First-principles data

| crystal | system | method | remark | result |
|---|---|---|---|---|
| a free-standing (101) film of 8 cation layers cut from polar orthorhombic (Pca21) ZrO2 | polar axis c, with 1 × (Cl⁻ added on the positive face and H⁺ added on the negative face) per 37 Å² cell | one-shot HSE06 on r2SCAN+rVV10 orbitals and geometries | not checked against measurements; the bare film is only metastable | ΔE per surface charge pair added by HCl uptake, vs. the bare slab (negative if favorable) -3.394 eV |
| slab model of the tetragonal Hf0.5Zr0.5O2 (001) surface (P42/nmc, free-standing, 4 cation layers) | hkl for a 3.6 × 3.6 × 5.2 Å cell, Hf/Zr planes alternating, 2 × (O → 2 F) per face per 26 Å² | one-shot HSE06 on r2SCAN+rVV10 orbitals and geometries | not checked against measurements; the film left that phase as it relaxed, and what it became depends on the search; the bare film is only metastable | E(products) − E(reactants) per O replaced by 2 F when the clean slab reacts with HF and liberates H2O -2.131 eV |